Compound & System & Functional & Remark & Cu 2p3/2 core-level binding energy relative to E_F (calibrated against one experimental peak) [eV] & Binding energy offset of the copper 2p3/2 photoemission peak from the substrate's own peak [eV] \\
\hline
bare Cu(111) & surface Cu atom (bonded to 9 Cu, and to B of the adsorbate; level with the adsorbate-free surface's top heavy atom; one of 3 alike) beside reacted BI3 (split into BI (on Cu) and 2 × I (on Cu)), coverage 1.14 per nm² & PBEsol ΔSCF on r2SCAN+rVV10 geometries & its lab check passed, but had no case like this; other products may be lower & 933.04 & 0.23 \\